{"compound": "Y₂PaNH₄", "space_group": "No. 160", "method": "PBEsol, fully quasi-harmonic", "mean linear thermal expansion coefficient at 300 K (full QHA, PBEsol) [ppm/K]": 7.0}
{"compound": "SrNi3Ge2", "space_group": "P63/mmc", "method": "a sum over the Fermi surface (r²SCAN on LDA's structure, without spin-orbit coupling)", "mean plasma energy ħω_p [eV]": 4.98, "smallest principal plasma frequency [eV]": 1.28, "maximum directional plasma frequency ωp,max [eV]": 6.04, "rms group velocity of electrons at the Fermi energy [10⁵ m/s]": 6.02, "product of bulk resistivity and electron mean free path [10⁻¹⁶ Ω m²]": 13.0, "resistivity times electron mean free path along the axis where the product is smallest [10⁻¹⁶ Ω m²]": 9.0}
{"compound": "RaIn₂Sb₂", "space_group": "No. 187", "method": "r²SCAN+rVV10", "enthalpy of formation [eV atom⁻¹]": -0.59}
{"compound": "SrMnHgP₂", "space_group": "No. 11", "method": "r2SCAN", "theoretical band gap Eg [eV]": 0.44}
{"compound": "LuAgTe2", "space_group": "R-3m", "method": "r²SCAN+rVV10", "cell volume per atom [A^3/atom]": 27.9}
{"compound": "CaPdPtGe₂", "space_group": "No. 119", "method": "r2SCAN", "enthalpy of formation [eV atom⁻¹]": -0.77}
{"compound": "HfMoRe", "space_group": "No. 74", "method": "PBEsol with the coupling to phonons", "Sommerfeld constant γ [mJ/(mol K²)]": 8.84}
{"compound": "silver tetrachloropalladate (Ag₂PdCl₄)", "space_group": "No. 123", "method": "HSE06", "theoretical smallest direct gap [eV]": 2.33}
{"compound": "Ta₂Cd₆SnC", "space_group": "No. 166", "method": "PBEsol", "enthalpy of formation [eV atom⁻¹]": -0.13}
{"compound": "LiMgIn", "space_group": "No. 107", "method": "r2SCAN", "integrated solar absorptance A_sol of an optically flat surface [%]": 26, "−ε1/ε2 at 350 nm": 1.95, "power reflection coefficient at 350 nm [%]": 78, "visible light transmittance of a film 10 nm thick [%]": 13, "reflectance contrast between polarisations at 350 nm [points]": 2}
{"compound": "Rb₂PdAs₂", "space_group": "No. 63", "method": "r²SCAN+rVV10", "remark": "without LO-TO splitting", "highest Γ-point phonon frequency [cm^-1]": 288}
{"compound": "NbNi₅Ga₄", "space_group": "No. 194", "system": "compare: mixture", "method": "PBEsol", "V_PBEsol [A^3/atom]": 12.42, "formation energy calculated with the PBEsol functional [eV atom⁻¹]": -0.409}
{"compound": "LiPt₂Be", "space_group": "No. 123", "method": "r2SCAN", "cell volume per atom [A^3/atom]": 11.6}
{"compound": "K₃NaAu₂As₂", "space_group": "No. 11", "system": "gap: HSE06, wavelength: 1550, thickness: 500", "method": "an independent-particle absorption spectrum (r²SCAN+rVV10, shifted to HSE06's gap)", "theoretical optical absorption edge minus bandgap [eV]": 0.37, "spread of the absorption onset energy E_onset between polarisations [eV]": 0.58, "abs. coeff. (1550 nm) [per μm]": 0.00, "photovoltaic efficiency limit for an absorber thickness of 500 nm [%]": 23.8, "index of refraction at 1550 nm": 2.91, "double refraction for 1550 nm light": 0.869}
{"compound": "CoPtO2", "space_group": "R-3m", "method": "PBEsol", "electrical resistivity due to phonon scattering at 300 K along the least resistive direction [micro-ohm cm]": 2.70, "ratio of the largest to the smallest principal resistivity": 922.89, "phonon contribution to the electrical resistivity at 77 K (Ziman formula) [micro-ohm cm]": 0.68, "phonon-limited (1/ρ)(dρ/dT) at T = 300 K [% per K]": 0.36, "τ_Drude(300 K) [fs]": 56.7, "Drude plasma frequency ωp from PBEsol [eV]": 4.62}
{"compound": "LiAg₃", "space_group": "No. 221", "method": "r2SCAN", "magnetic moment [μB per atom]": 0.00}
{"compound": "AgSn₂SbTe₄", "space_group": "No. 65", "method": "r²SCAN+rVV10", "density [g/cm^3]": 6.84, "decomposition energy (negative if stable) [meV/atom]": 23, "crystal binding energy relative to isolated atoms [eV atom⁻¹]": 3.04, "Fermi-level density of states [per eV per atom]": 0.07}
{"compound": "Sb₄(AsO₄)₃(PO₄)", "space_group": "No. 11", "method": "r2SCAN", "electron effective mass [m₀]": 1.57}
{"compound": "dihafnium nitride (Hf₂N)", "space_group": "No. 164", "method": "PET-OMAD, Reuss's bound at 300 K (on a structure that the potential relaxed and DFT didn't)", "Reuss bulk modulus at 300 K from a machine-learning interatomic potential [GPa]": 164}
{"compound": "lithium metagermanate (Li₂GeO₃)", "space_group": "No. 36", "method": "r2SCAN", "density [g/cm^3]": 3.50, "decomposition energy (negative if stable) [meV/atom]": 14, "crystal binding energy relative to isolated atoms [eV atom⁻¹]": 4.69, "measured": "density 3.53 g/cm³ (orthorhombic)"}
{"compound": "SrNiN", "space_group": "No. 131", "method": "r²SCAN with the coupling to phonons", "electronic heat capacity coefficient γel (r2SCAN functional) [mJ/(mol K²)]": 3.13}
{"compound": "LaRu₄Bi₁₂", "space_group": "No. 204", "method": "a learned potential, quasi-harmonic to first order, on a structure that the potential relaxed and DFT didn't", "average linear thermal expansion coefficient at 300 K (machine-learning potential) [ppm/K]": 11.3, "MLIP-predicted mean CLTE, 300 K to 1000 K [ppm/K]": 11.5, "Grüneisen parameter γ at 300 K (MLIP)": 1.82, "MLIP-predicted isochoric thermal pressure coefficient at 300 K [MPa/K]": 2.78, "MLIP-predicted coefficient of thermal expansion αa at 300 K [ppm/K]": 11.3, "linear thermal expansion coefficient along the b axis at 300 K from a machine-learned potential [ppm/K]": 11.3}
{"compound": "Zr3O4F4", "space_group": "P-43m", "method": "HSE06", "theoretical band gap Eg [eV]": 5.76}
{"compound": "α-tellurium dioxide", "space_group": "No. 92", "system": "temperature: 300, bands: hse06, carriers: holes, doping: 19", "method": "AMSET (r²SCAN's bands fitted to HSE06's, with spin-orbit coupling)", "μh (AMSET, 300 K) [cm² V⁻¹ s⁻¹]": 6, "AMSET hole mobility along the second-best axis at 300 K [cm² V⁻¹ s⁻¹]": 5, "fraction of hole scattering due to polar phonons in the pure crystal at 300 K [%]": 93, "Fröhlich scattering rate for holes in the pristine material at 300 K [per ps]": 128.6, "AMSET-calculated mobility at 300 K for a hole concentration of 10¹⁹ cm⁻³ [cm² V⁻¹ s⁻¹]": 7, "σ (p = 10¹⁹ cm⁻³, 300 K, AMSET) [S/cm]": 10}